r2SCAN+rVV10 gives Cs2 Mg1 Sn1 Te4 in I-42m, #121 a B<sub>0</sub> of 19 GPa.

r2SCAN gives La1 Li1 Mg2 in Cmcm, #63 a B<sub>0</sub> of 32 GPa.

r2SCAN+rVV10 predicts that As2 Cd1 Ga4 Se4 in C222, #21 has a B<sub>0</sub> of 49 GPa.

r2SCAN gives tantalum monocarbide (TaC) in P6<sub>3</sub>/mmc, #194 a B<sub>0</sub> of 333 GPa. As measured, TaC (Fm-3m) has a bulk modulus of 330 GPa (298 K, isothermal).

r2SCAN predicts that vysotskite (PdS) in P42/m has a B<sub>0</sub> of 124 GPa.

r2SCAN predicts that NiCu3Zn2 in Pmmm has a B<sub>0</sub> of 155 GPa.

r2SCAN+rVV10 predicts that SeO2 in Pna21 has a B<sub>0</sub> of 24 GPa.

r2SCAN+U predicts that NiPd4O5 in Ama2 has a B<sub>0</sub> of 174 GPa.

r2SCAN+rVV10 gives PbSi2O6 in P-31m a B<sub>0</sub> of 224 GPa.

r2SCAN gives N26 Sc20 Zr7 in R3m, #160 a B<sub>0</sub> of 219 GPa.

r2SCAN gives B2 Pd3 in R-3c, #167 a B<sub>0</sub> of 170 GPa.

r2SCAN gives Ge4 O18 Si5 in C2/c, #15 a B<sub>0</sub> of 28 GPa.

r2SCAN gives B8 Hf1 Ta3 in P6/mmm, #191 a B<sub>0</sub> of 301 GPa.

r2SCAN+D4 predicts that bismuth selenobromide (BiSeBr) in Pnma, #62 has a B<sub>0</sub> of 19 GPa.

r2SCAN+rVV10 gives perovskite BaZrS3 in Pnma a B<sub>0</sub> of 79 GPa.

r2SCAN+rVV10 predicts that Y3Se4 in C2/m has a B<sub>0</sub> of 52 GPa.

r2SCAN+rVV10 predicts that ordered W<sub>0.75</sub>Mo<sub>0.25</sub>Te<sub>2</sub> in P6<sub>3</sub>/mmc, #194 has a B<sub>0</sub> of 40 GPa.

r2SCAN gives Al1 P1 Te2 Zn2 in Cmc2<sub>1</sub>, #36 a B<sub>0</sub> of 59 GPa.

r2SCAN predicts that Ta16B15 in C2 has a B<sub>0</sub> of 291 GPa.

r2SCAN+rVV10 gives BaSn<sub>2</sub>F<sub>6</sub>·H<sub>2</sub>O in P-1, #2 a B<sub>0</sub> of 31 GPa.

r2SCAN+rVV10 gives Bi2 Mg2 Na1 in C2/m, #12 a B<sub>0</sub> of 27 GPa.

r2SCAN predicts that La3ZnN2 in P63/mmc has a B<sub>0</sub> of 74 GPa.

r2SCAN gives Be15 Co1 Pd2 in P3m1, #156 a B<sub>0</sub> of 154 GPa.

r2SCAN predicts that N4 Ti3 W1 in Pm-3m, #221 has a B<sub>0</sub> of 322 GPa.

r2SCAN+D4 gives Te2SO7 in Pmn21 a B<sub>0</sub> of 36 GPa.

r2SCAN+U predicts that Co1 Cr4 O8 Zn1 in F-43m, #216 has a B<sub>0</sub> of 198 GPa.

r2SCAN+rVV10 gives RbKPdP2 in Cmcm a B<sub>0</sub> of 29 GPa.

r2SCAN+rVV10 predicts that lead palladium oxide (PbPdO<sub>2</sub>) in Pccm, #49 has a B<sub>0</sub> of 100 GPa.

r2SCAN+U predicts that O5 Sr1 V2 in Pmmn, #59 has a B<sub>0</sub> of 71 GPa.

r2SCAN predicts that C4 Hf1 Mo1 Ta2 in R-3m, #166 has a B<sub>0</sub> of 315 GPa.

r2SCAN gives Li2SrPbV2O8 in P-4 a B<sub>0</sub> of 64 GPa.

r2SCAN predicts that Al7 N8 Y1 in P3m1, #156 has a B<sub>0</sub> of 190 GPa.